Calculations on FeTi4(PO4)6 (P-1) with r2SCAN+U yield a main component V_zz of the EFG tensor at Fe of 21.8 ×10²¹ V/m² and a η_Q(Fe) of 0.33.
Calculations on MgSnSb2 (I-42d) with r2SCAN+rVV10 yield a main component V_zz of the EFG tensor at Mg of 0.23 ×10²¹ V/m², a η_Q(Mg) of 0.00, a Mg quadrupolar coupling magnitude of 1.08 MHz, a maximum magnesium nuclear quadrupole resonance (NQR) frequency of 0.325 MHz, a main component V_zz of the EFG tensor at Sn of 0.56 ×10²¹ V/m² and a η_Q(Sn) of 0.00.
With r2SCAN, we obtain for Ti2Rh3Sn (P-3m1) a main component V_zz of the EFG tensor at Sn of -4.62 ×10²¹ V/m² and a η_Q(Sn) of 0.00.
Calculations on Sr4Mg3Al5 (P63/mmc) with r2SCAN yield a main component V_zz of the EFG tensor at Mg of 0.98 ×10²¹ V/m², a η_Q(Mg) of 0.40, a Mg quadrupolar coupling magnitude of 4.72 MHz and a maximum magnesium nuclear quadrupole resonance (NQR) frequency of 1.38 MHz.
Calculations on C12H8FeN4S2 (C2/c) with r2SCAN+rVV10 yield a main component V_zz of the EFG tensor at Fe of 6.03 ×10²¹ V/m², a η_Q(Fe) of 0.19, a main component V_zz of the EFG tensor at S of 21.6 ×10²¹ V/m², a η_Q(S) of 0.45, a S quadrupolar coupling magnitude of 36.3 MHz and a maximum sulfur nuclear quadrupole resonance (NQR) frequency of 18.7 MHz.
Calculations on Gd2W3O12 (C2/c) with r2SCAN yield a main component V_zz of the EFG tensor at Gd of -4.36 ×10²¹ V/m², a η_Q(Gd) of 0.38, a Gd quadrupolar coupling magnitude of 134 MHz and a maximum gadolinium nuclear quadrupole resonance (NQR) frequency of 68.5 MHz.
With r2SCAN+rVV10, we obtain for Ba2MnSbSe5 (Cmc21) a main component V_zz of the EFG tensor at Mn of 1.67 ×10²¹ V/m², a η_Q(Mn) of 0.74, a Mn quadrupolar coupling magnitude of 13.4 MHz, a maximum manganese nuclear quadrupole resonance (NQR) frequency of 3.69 MHz, a main component V_zz of the EFG tensor at Sb of -14.0 ×10²¹ V/m² and a η_Q(Sb) of 0.14.
Calculations on ZnSc6Se3S2 (C2/m) with r2SCAN yield a main component V_zz of the EFG tensor at Zn of 0.39 ×10²¹ V/m², a η_Q(Zn) of 0.23, a Zn quadrupolar coupling magnitude of 1.16 MHz, a maximum zinc nuclear quadrupole resonance (NQR) frequency of 0.344 MHz, a main component V_zz of the EFG tensor at S of -0.08 ×10²¹ V/m² and a η_Q(S) of 0.61.
With r2SCAN, we obtain for K3Na(SO3)2 (P-3m1) a main component V_zz of the EFG tensor at Na of 0.036 ×10²¹ V/m², a η_Q(Na) of 0.00, a Na quadrupolar coupling magnitude of 0.090 MHz, a maximum sodium nuclear quadrupole resonance (NQR) frequency of 0.045 MHz, a main component V_zz of the EFG tensor at S of -19.0 ×10²¹ V/m² and a η_Q(S) of 0.00.
With r2SCAN+rVV10, we obtain for La4P2Cl3 (P-3m1) a main component V_zz of the EFG tensor at P of 0.70 ×10²¹ V/m² and a η_Q(P) of 0.00.
With r2SCAN, we obtain for copper zinc silicon selenide (Cu2ZnSiSe4) (Pmn21) a main component V_zz of the EFG tensor at Cu of -1.61 ×10²¹ V/m², a η_Q(Cu) of 0.73, a Cu quadrupolar coupling magnitude of 8.56 MHz, a maximum copper nuclear quadrupole resonance (NQR) frequency of 4.64 MHz, a main component V_zz of the EFG tensor at Zn of 1.22 ×10²¹ V/m² and a η_Q(Zn) of 0.72.
Calculations on BaSr2MgCl8 (P2/m) with r2SCAN+rVV10 yield a main component V_zz of the EFG tensor at Ba of 10.7 ×10²¹ V/m², a η_Q(Ba) of 0.40, a Ba quadrupolar coupling magnitude of 61.1 MHz, a maximum barium nuclear quadrupole resonance (NQR) frequency of 31.4 MHz, a main component V_zz of the EFG tensor at Sr of 2.88 ×10²¹ V/m² and a η_Q(Sr) of 0.10.
With r2SCAN, we obtain for La2CoAl4Ge2 (I4/mmm) a main component V_zz of the EFG tensor at Ge of 1.37 ×10²¹ V/m², a η_Q(Ge) of 0.00, a Ge quadrupolar coupling magnitude of 6.50 MHz and a maximum germanium nuclear quadrupole resonance (NQR) frequency of 1.08 MHz.
Calculations on Rb3NaAg2H6 (P-3m1) with r2SCAN yield a main component V_zz of the EFG tensor at H of 0.62 ×10²¹ V/m², a η_Q(H) of 0.17, a H quadrupolar coupling magnitude of 0.043 MHz and a maximum hydrogen nuclear quadrupole resonance (NQR) frequency of 0.034 MHz.
With r2SCAN, we obtain for Ni8FeS8 (Fm-3m) a main component V_zz of the EFG tensor at Ni of -5.62 ×10²¹ V/m², a η_Q(Ni) of 0.11, a Ni quadrupolar coupling magnitude of 22.0 MHz and a maximum nickel nuclear quadrupole resonance (NQR) frequency of 11.0 MHz.
Calculations on NaZrVO5 (C2/c) with r2SCAN yield a main component V_zz of the EFG tensor at Na of -1.59 ×10²¹ V/m², a η_Q(Na) of 0.75, a Na quadrupolar coupling magnitude of 3.99 MHz, a maximum sodium nuclear quadrupole resonance (NQR) frequency of 2.18 MHz, a main component V_zz of the EFG tensor at Zr of -19.7 ×10²¹ V/m² and a η_Q(Zr) of 0.11.
With r2SCAN, we obtain for ScRh4CuGa2 (P4/mmm) a main component V_zz of the EFG tensor at Cu of 0.69 ×10²¹ V/m², a η_Q(Cu) of 0.00, a Cu quadrupolar coupling magnitude of 3.67 MHz and a maximum copper nuclear quadrupole resonance (NQR) frequency of 1.83 MHz.
Calculations on PdPt2Bi2 (R-3m) with r2SCAN yield a main component V_zz of the EFG tensor at Pd of -8.00 ×10²¹ V/m², a η_Q(Pd) of 0.00, a Pd quadrupolar coupling magnitude of 128 MHz, a maximum palladium nuclear quadrupole resonance (NQR) frequency of 38.3 MHz, a main component V_zz of the EFG tensor at Bi of 14.7 ×10²¹ V/m² and a η_Q(Bi) of 0.00.
Calculations on ordered Zr0.5Ti0.5Br2 (Cm) with r2SCAN+U+rVV10 yield a main component V_zz of the EFG tensor at Zr of 2.91 ×10²¹ V/m², a η_Q(Zr) of 0.52, a Zr quadrupolar coupling magnitude of 12.4 MHz, a maximum zirconium nuclear quadrupole resonance (NQR) frequency of 3.54 MHz, a main component V_zz of the EFG tensor at Ti of 3.03 ×10²¹ V/m² and a η_Q(Ti) of 0.06.
Calculations on Sr2Y2Sn2O (I4/mmm) with r2SCAN yield a main component V_zz of the EFG tensor at Sn of -2.35 ×10²¹ V/m², a η_Q(Sn) of 0.00, a main component V_zz of the EFG tensor at O of 0.93 ×10²¹ V/m², a η_Q(O) of 0.00, an O quadrupolar coupling magnitude of 0.576 MHz and a maximum oxygen nuclear quadrupole resonance (NQR) frequency of 0.173 MHz.
Calculations on YAlTiO5 (Pbam) with r2SCAN yield a main component V_zz of the EFG tensor at Y of -6.95 ×10²¹ V/m², a η_Q(Y) of 0.99, a main component V_zz of the EFG tensor at Al of -0.46 ×10²¹ V/m², a η_Q(Al) of 0.20, an Al quadrupolar coupling magnitude of 1.62 MHz and a maximum aluminum nuclear quadrupole resonance (NQR) frequency of 0.481 MHz.
Calculations on C26H28Cl2CuN4Se4 (P-1) with r2SCAN+rVV10 yield a main component V_zz of the EFG tensor at Cu of -6.26 ×10²¹ V/m², a η_Q(Cu) of 0.02, a Cu quadrupolar coupling magnitude of 33.3 MHz, a maximum copper nuclear quadrupole resonance (NQR) frequency of 16.6 MHz, a main component V_zz of the EFG tensor at Cl of 12.8 ×10²¹ V/m² and a η_Q(Cl) of 0.25.
Calculations on ordered SeI0.5Br0.5 (C2/c) with r2SCAN+rVV10 yield a main component V_zz of the EFG tensor at Br of 82.6 ×10²¹ V/m², a η_Q(Br) of 0.00, a Br quadrupolar coupling magnitude of 617 MHz and a maximum bromine nuclear quadrupole resonance (NQR) frequency of 308 MHz.
With r2SCAN, we obtain for Zr5InGa2 (I4/mcm) a main component V_zz of the EFG tensor at In of 0.29 ×10²¹ V/m², a η_Q(In) of 0.00, an In quadrupolar coupling magnitude of 5.41 MHz, a maximum indium nuclear quadrupole resonance (NQR) frequency of 0.901 MHz, a main component V_zz of the EFG tensor at Ga of -4.17 ×10²¹ V/m² and a η_Q(Ga) of 0.88.
With r2SCAN, we obtain for KNa3(SeO3)2 (P-3) a main component V_zz of the EFG tensor at O of 13.7 ×10²¹ V/m², a η_Q(O) of 0.05, an O quadrupolar coupling magnitude of 8.48 MHz and a maximum oxygen nuclear quadrupole resonance (NQR) frequency of 2.54 MHz.
With r2SCAN, we obtain for K3(BF4)F2 (Cmc21) a main component V_zz of the EFG tensor at B of -0.27 ×10²¹ V/m², a η_Q(B) of 0.99, a B quadrupolar coupling magnitude of 0.261 MHz and a maximum boron nuclear quadrupole resonance (NQR) frequency of 0.151 MHz.
With r2SCAN, we obtain for AcScUO6 (P-31c) a main component V_zz of the EFG tensor at U of 33.4 ×10²¹ V/m², a η_Q(U) of 0.00, a main component V_zz of the EFG tensor at O of 0.97 ×10²¹ V/m², a η_Q(O) of 0.45, an O quadrupolar coupling magnitude of 0.600 MHz and a maximum oxygen nuclear quadrupole resonance (NQR) frequency of 0.173 MHz.
With r2SCAN, we obtain for TaNbFe (Ima2) a main component V_zz of the EFG tensor at Ta of 13.7 ×10²¹ V/m², a η_Q(Ta) of 0.63, a Ta quadrupolar coupling magnitude of 1052 MHz, a maximum tantalum nuclear quadrupole resonance (NQR) frequency of 216 MHz, a main component V_zz of the EFG tensor at Nb of 4.35 ×10²¹ V/m² and a η_Q(Nb) of 0.48.
With r2SCAN+rVV10, we obtain for LiReBr6 (C2/m) a main component V_zz of the EFG tensor at Li of 0.15 ×10²¹ V/m², a η_Q(Li) of 0.10, a Li quadrupolar coupling magnitude of 0.147 MHz, a maximum lithium nuclear quadrupole resonance (NQR) frequency of 0.074 MHz, a main component V_zz of the EFG tensor at Re of 6.47 ×10²¹ V/m² and a η_Q(Re) of 0.03.
Calculations on RbCu3Se2 (P-3m1) with r2SCAN+rVV10 yield a main component V_zz of the EFG tensor at Rb of 1.11 ×10²¹ V/m², a η_Q(Rb) of 0.00, a Rb quadrupolar coupling magnitude of 3.57 MHz, a maximum rubidium nuclear quadrupole resonance (NQR) frequency of 1.78 MHz, a main component V_zz of the EFG tensor at Cu of -7.10 ×10²¹ V/m² and a η_Q(Cu) of 0.01.
Calculations on InSb4F13 (I-4) with r2SCAN yield a main component V_zz of the EFG tensor at In of -3.66 ×10²¹ V/m², a η_Q(In) of 0.00, an In quadrupolar coupling magnitude of 68.3 MHz, a maximum indium nuclear quadrupole resonance (NQR) frequency of 11.4 MHz, a main component V_zz of the EFG tensor at Sb of -37.0 ×10²¹ V/m² and a η_Q(Sb) of 0.12.
Calculations on Mn3Sb(PO4)6 (R3) with r2SCAN+U yield a main component V_zz of the EFG tensor at Sb of -0.90 ×10²¹ V/m², a η_Q(Sb) of 0.00, a Sb quadrupolar coupling magnitude of 11.9 MHz and a maximum antimony nuclear quadrupole resonance (NQR) frequency of 3.56 MHz.